When AsBi$_{2}$Sb$_{5}$Ti$_{4}$ (space group #38) (biaxially strained by +2.4% in the (010) plane) is calculated with DFT-LDA, the V/N is 21 A^3/atom.